Simulation summary

| Crystal | Case | Theory | Remark | Result |
|---|---|---|---|---|
| a bilayer of GaSe-type Ga2SSe (Se-Ga-Ga-S from the bottom) on H-MoTe2 in AbA BccB stacking | sites lettered from the bottom, anions in capitals, strained to a common lattice | r²SCAN+rVV10 | not checked against measurements | computed band gap Eg 1.04 eV |
| AlN (wurtzite), La content 25% of all cation sites, adjacent basal planes filled in turn by La | stress-free, Al36La12N48 cell | r²SCAN+rVV10 | the same calculation in HSE06 missed its lab check | computed band gap Eg (counting any defect levels) 1.36 eV |
| polar orthorhombic (Pca21) Hf0.5Zr0.5O2 with Cr on 6.25% of the cation sites and compensating vacancies on 1.56% of the O sites | stress-free, one quasi-random Hf15Zr15Cr2O63 cell, uniform polarization reversal with oxygen crossing the cation planes, through Pbcm | HSE06 on r²SCAN+rVV10 geometries | - | computed band gap Eg (at the transition state) 3.59 eV |
| layered hexagonal (held flat) GaN with Sc on 16.7% of the cation sites | clamped to the wurtzite phase's (0001) plane at +3% biaxial strain, one quasi-random Ga40Sc8N48 cell | r²SCAN+rVV10 | the same calculation in HSE06 missed its lab check | computed band gap Eg (counting any defect levels) 2.07 eV |
| titanium-doped tetragonal-phase HfO2 (P42/nmc), doping level 12.5% of cation sites | clamped to the polar phase's (001) plane at +2% biaxial strain, in its own lowest orientation, one quasi-random Hf28Ti4O64 cell | HSE06 on r²SCAN+rVV10 geometries | not checked against measurements; the tetragonal cell is distorted, and is tetragonal only on average | computed band gap Eg (counting any defect levels) 5.03 eV |
| orthorhombic Pca2_1 Hf0.5Zr0.5O2 with La and Ga on 6.25% and 6.25% of the cation sites and compensating V_O on 3.12% of the O sites | stress-free, one quasi-random Hf14Zr14La2Ga2O62 cell, uniform polarization reversal with the polar and spacer layers swapping roles | HSE06 on r²SCAN+rVV10 geometries | - | computed band gap Eg (at the transition state) 5.17 eV |
| Y-substituted wurtzite Al0.75Sc0.25N (8.33% cation-site substitution) | (0001) film at -3% biaxial strain, one quasi-random Al32Sc12Y4N48 cell | HSE06 on r²SCAN+rVV10 geometries | this method missed its lab check | computed band gap Eg (counting any defect levels) 4.60 eV |
| bilayer of MoSSe (S-Mo-Se from the bottom) in AbA BcB stacking | sites lettered from the bottom, anions in capitals | HSE06 on r²SCAN+rVV10 geometries | not checked against measurements | computed band gap Eg 1.26 eV |